r²SCAN+SOC predicts that a (101)-oriented surface of ordered IrIn0.2Ga0.8 (P4/mmm) (11.8 Å slab) has a work function of 4.3 eV.

HSE predicts that a (0001) film of Au3Cu (about 12 Å thick ({0001} on the underlying hexagonal axes), with Pd for the outermost Au) has a work function of 4.9 eV.

HSE predicts that the (10-10) surface of RhIn2 (P-62m) (6.4 Å film) has a work function of 4.3 eV.

DFT-LDA gives the (100) surface of BaPdGeSi2 (I4mm) (8.8 Å film) a work function of 3.8 eV.

HSE gives the (110) surface of ZrRhCuIn (F-43m) (4.5 Å film) a work function of 3.9 eV.

rev-vdW-DF2 gives the (100) surface of SrRh2Sn2 (I4/mmm) (6.6 Å film) a work function of 3.9 eV.

GGA-PBEsol predicts that a (110)-oriented surface of Ti4CN3 (P2/c) (7.6 Å slab) has a work function of 2.9 eV.

r²SCAN+D3(BJ)-ATM gives the (010) surface of In3Se2S2 (C2/m) (3.9 Å film) a work function of 5.5 eV.

DFT-LDA gives a (001) surface slab of MoPt6Ni5 (~11 Å thick ({110} of the parent tetragonal lattice)) a work function of 5.3 eV.

r²SCAN predicts that a (010)-oriented surface of Ca2Pd2Bi (C2/c) (5.6 Å slab) has a work function of 3.5 eV.

rev-vdW-DF2 gives a nanosheet of MoReS3Se (P2/m) (3 layers thick) (remark: doubtful) a work function of 4.5 eV.

GGA-PBEsol gives the (110) surface of BaSr4Ca (P4/mmm) (13.3 Å film) (remark: doubtful: this method may have relaxed the cell to another structure than the given one) a work function of 2.5 eV.

SCAN+rVV10 predicts that a (110)-oriented surface of CaAuGa (C2/m) (7.8 Å slab) has a work function of 4.5 eV.

GGA-PBEsol predicts that a (110) surface slab of Zr4N (thickness ≈ 11 Å, Ti substituted for the outermost Zr) has a work function of 3.3 eV.

r²SCAN+SOC predicts that a (100)-oriented surface of Y2ScGe2 (P4/mbm) (7.3 Å slab) has a work function of 3.1 eV.

GGA-PBEsol predicts that a (001)-oriented surface of Hf4NbN4 (I4/m) (4.5 Å slab) has a work function of 2.8 eV.

MVS predicts that the (001) surface of Ni4Al (I4/m) (5.3 Å film) has a work function of 4.9 eV.

r²SCAN gives the (11-20) surface of Ta2WN3 (P-6m2) (7.3 Å film) a work function of 4.7 eV.

HSE predicts that a (110)-oriented surface of Y5NiAu4 (P4/mmm) (9.9 Å slab) has a work function of 3.3 eV.

r²SCAN predicts that a (110)-oriented surface of ordered IrIn0.5Ga0.5 (P4/mmm) (6.3 Å slab) has a work function of 4.7 eV.

GGA-PBEsol predicts that a (0001) surface slab of Cu3Sn (~8 Å thick) (remark: doubtful: the k-mesh, or the interpolation on it, may be too coarse) has a work function of 4.6 eV.

optPBE-vdW gives the (100) surface of ZrCuGeAs (P4/nmm) (9.2 Å film) a work function of 4.6 eV.

GGA-PBEsol predicts that a (11-20)-oriented surface of YSc2N (R-3m) (9.7 Å slab) has a work function of 3.1 eV.

HSEsol predicts that a (110)-oriented surface of VPdAu (I4mm) (9.7 Å slab) has a work function of 4.7 eV.

r²SCAN gives a (11-20)-oriented surface of BaCaAu2As2 (P-3m1) (11.1 Å slab) (remark: doubtful) a work function of 3.5 eV.

GGA-PBEsol gives a (101)-oriented surface of CuAl2-type Fe2B (6.4 Å slab) a work function of 4.4 eV. Experiment gives Fe2B (I4/mcm) a work function of 3.3 eV.

GGA-PBEsol gives the (100) surface of VWAsP (Pmn21) (9.8 Å film) a work function of 4.5 eV.

r²SCAN gives the (010) surface of Ag6ZnGa5 (C2/m) (13.1 Å film) a work function of 4.3 eV.

GGA-PBEsol gives a (010)-oriented surface of Ti3Ir (Immm) (4.4 Å slab) a work function of 4.3 eV.

GGA-PBEsol predicts that the (110) surface of Y2NiZn (P4/mmm) (12.1 Å film) has a work function of 3.4 eV.

r²SCAN+D3(BJ)-ATM predicts that a (11-20)-oriented surface of ThCd2 (P6/mmm) (10.0 Å slab) has a work function of 3.9 eV.

r²SCAN gives a (10-10)-oriented surface of HfAuAl (P-62m) (11.7 Å slab) a work function of 3.9 eV.